Simulation summary

Calculations on substitutional cadmium on the iron site (CdFe) in LiLa2FeO6 (space group R-3, no. 148) (1-in-4 replacement) with r²SCAN (remark: not the ground state) yield a total magnetic moment per cell of 10 μB and a largest single-site spin moment (m_max) of 2.463 μB.
With optB86b-vdW, we obtain for Y6NiSi2 (space group P-62m, no. 189) a calculated energy gap of 0.00 eV.
Calculations on the (100) surface of AgCuTeO (space group P4/nmm) (7.5 Å film) with DFT-LDA (remark: doubtful: it includes the strain energy of another functional's geometry) yield a specific surface energy of 0.32 J m⁻².
Calculations on Ag2MnSiS4 (space group I-42m) with r²SCAN yield a magnetic moment per atom of 0.62 μ_B/atom.
Calculations on the (001) surface of BiCoO3 (space group Pnma) (10.6 Å film) with GGA-PBEsol (remark: doubtful: this method may have relaxed the cell to another structure than the given one) yield a specific surface energy of 1.00 J m⁻².
Calculations on neutral molybdenum on the selenium site (MoSe) (site 3 of 4) in a sheet of WMo3Se4Te4 (72-atom simulation cell) with r²SCAN yield a total magnetic moment per cell of 2 μB and a largest single-site spin moment (m_max) of 1.609 μB.
With r²SCAN, we obtain for the (100) face of Ti3Sn2N5 (space group C2/m, no. 12) (film thickness 10.0 Å) an E_vac − EF of 3.78 eV.
Calculations on the (11-20) face of LaTaSi3 (space group P6_3/mmc, no. 194) (film thickness 9.3 Å) with optB88-vdW (remark: doubtful: it includes the strain energy of another functional's geometry) yield a specific surface energy of 1.75 J m⁻².
Calculations on DyAg2In (space group Fm-3m) with PBEsol+SOC yield a D(E) averaged from about 0.2 eV below to about 0.2 eV above EF of 2.048 states/eV per atom, a largest single-site spin moment (m_max) of 4.533 μB and a maximum magnitude of the site-projected orbital moment of 3.124 μB.
Calculations on substitutional silicon on the oxygen site (SiO) (next to 1 Mg and 2 Mo) in wolframite-type MgMoO4 (1-in-16 replacement) with r²SCAN (remark: doubtful: two programs disagree under PBEsol) yield an energy of substitution of 4.15 eV.
Calculations on the (100) surface of YPd7Si2 (space group I4/mmm) (6.0 Å film) with r2SCAN+D3(BJ) yield an E_vac − EF of 4.42 eV.
Calculations on Se substituting for S (site 1 of 2) in Sc4S3 (space group Cmmm) (1 in 12) with DFT-LDA yield a D(E) averaged from about 0.4 eV below to about 0.4 eV above EF of 0.578 states/eV per atom.
Calculations on substitutional tungsten on the scandium site (WSc) (3-fold site) in Sc4GaN3 (space group P6_3/mmc, no. 194) (3.12% W substitution) with WC yield a D(E) averaged from about 0.4 eV below to about 0.4 eV above EF of 0.232 states/eV per atom.
Calculations on Pt2Pd (space group I4/mmm) with GGA-PBEsol yield a volume per atom of 14.8 Å^3/atom.
Calculations on HgZn2SSe2 (space group I-4m2, no. 119) with DFT-LDA (remark: doubtful: it includes the strain energy of another functional's geometry) yield a formation energy per atom of -0.53 eV atom⁻¹.
Calculations on La2Te3MoO12 (space group Pnma, no. 62) with r²SCAN yield a formation energy per atom of -2.18 eV atom⁻¹.
With MACE-MPA-0 (machine-learned potential), we obtain for a neutral vacant oxygen site (VO) (site 2 of 4) in Ti3SiO8 (space group P2/m, no. 10) (48-atom supercell, referenced to the pure elements) an E_f of 3.80 eV.
Calculations on CmCl3 (space group P6_3/m, no. 176) with HSE yield a volume per atom of 25.2 Å^3/atom.
With HSE, we obtain for a neutral Nb vacancy (next to 6 Mn, 6 Nb and 2 Ru) in Nb6Mn5Ru (space group Immm) (24-atom cell) a D(E) averaged from about 0.4 eV below to about 0.4 eV above EF of 0.310 states/eV per atom.
Calculations on substitutional hafnium on the molybdenum site (HfMo) in molybdenite (MoS2) (space group P6_3/mmc, no. 194) (25% Hf substitution) with HISS yield a calculated energy gap between occupied and unoccupied states of 0.063 eV.
With HSE, we obtain for FeCo4Pd3Pt3Cu (space group Pm, no. 6) (remark: doubtful: the cell isn't fully relaxed) a volume per atom of 14.0 Å^3/atom.
Calculations on MgCd2Zn2Se5 (space group R3m, no. 160) with HSE yield a calculated largest energy gap near the Fermi level of 1.859 eV and a calculated energy gap between occupied and unoccupied states of 1.859 eV.
Calculations on substitutional calcium on the magnesium site (CaMg) in MgHg2Zn2Se5 (space group I-4m2, no. 119) (1-in-5 replacement) with r2SCAN+D3(BJ)-ATM+SOC (remark: doubtful: it includes the strain energy of another functional's geometry) yield an energy of substitution of -0.86 eV.
Calculations on the (11-20) face of CdZn3Se2Te2 (space group P3m1, no. 156) (film thickness 6.3 Å) with HSE yield an average distance from each atom to its closest neighbor of 2.500 angstrom, a film thickness measured between the outermost atomic centers of 5.048 angstrom and a shortest nearest-neighbor distance of 2.389 angstrom.
With BEEF-vdW, we obtain for α-PbO2-type SnO2 (space group Pbcn, no. 60) (remark: doubtful: it includes the strain energy of another functional's geometry) a formation energy per atom of -1.64 eV atom⁻¹. In experiments on SnO2 (tetragonal, P42/mnm), the formation enthalpy is -580.7 kJ/mol (298 K).
Calculations on a neutral vacant indium site (VIn) (site 6 of 7) in In7GaTe2Se6 (space group P3m1, no. 156) (48-atom simulation cell) with r2SCAN+D3(BJ) yield an average outward displacement of the defect's nearest neighbors of -0.752 angstrom and a largest displacement of a host atom of 1.366 angstrom.
With GGA-PBEsol, we obtain for Fr2BiF6 (space group P-3m1, no. 164) (remark: without LO-TO splitting) a top zone-centre optical mode of 452 1/cm.
With r²SCAN, we obtain for substitutional indium on the aluminum site (InAl) (site 2 of 2) in D022 NbAl3 (3.7% In substitution) a cell length a of 3.846 angstrom, a lattice parameter c of 8.622 angstrom, an average distance from the dopant site to its 12 nearest neighbors of 2.879 angstrom and a relative change in volume per atom of 1.131 %.
Calculations on substitutional magnesium on the indium site (MgIn) in InSnSb (space group P6_3mc, no. 186) (12.5% Mg substitution) with HSE yield a D(E) averaged from about 0.4 eV below to about 0.4 eV above EF of 0.316 states/eV per atom.
With GGA-PBEsol, we obtain for Ta4RhCo (space group P4/mcc) a bulk elastic modulus of 241 GPa.
Calculations on Ti3Pd4In2 (space group P-3m1) with SevenNet-l3i5 (machine-learned potential) yield a formation energy per atom of -0.56 eV atom⁻¹.
Calculations on a neutral vacant arsenic site (VAs) (site 3 of 4) in In4Al3As4Sb3 (space group Imm2, no. 44) (28-atom simulation cell) with GGA-PBEsol (remark: doubtful) yield a total magnetic moment per cell of 0.278 μB and a largest single-site spin moment (m_max) of 0.028 μB.